Simulation summary

| compound | space group | system | functional | remark | result |
|---|---|---|---|---|---|
| TiI4* + AlI3* → AlI4* + TiI3* on Al3Ti(110) (Al termination) | - | - | r2SCAN+rVV10//rev-vdW-DF2 | this method puts whole depositions too far uphill; may include the slab's own magnetism; a pose with a barely broken bond is lower | reaction energy (each species adsorbed separately) 1.05 eV |
| Mo3Si(111) slab | Pm-3n | outer planes as cut: Mo3/Si/Mo3/Si at depths of 0.0/0.7/1.4/2.1 Å | optB88-vdW//rev-vdW-DF2 | not checked against measurements | work function 4.3 eV |